[r²SCAN] Zr2NiP (P21/m): crystal density = 6.77 g/cm3, energy above the convex hull of competing phases = -34 meV per atom, cohesive energy per atom = 5.94 eV per atom, Fermi-level density of states = 0.59 per eV per atom
[r²SCAN] CrNbO4 (Pbcn): crystal density = 5.47 g/cm3, energy above the convex hull of competing phases = -15 meV per atom, cohesive energy per atom = 6.26 eV per atom
[r²SCAN] Sc2CuSi (P21/m): crystal density = 4.18 g/cm3, energy above the convex hull of competing phases = 111 meV per atom, cohesive energy per atom = 4.66 eV per atom, Fermi-level density of states = 0.54 per eV per atom
[r²SCAN] TiFeP (P-62m): crystal density = 5.97 g/cm3, energy above the convex hull of competing phases = -96 meV per atom, cohesive energy per atom = 5.24 eV per atom, Fermi-level density of states = 0.42 per eV per atom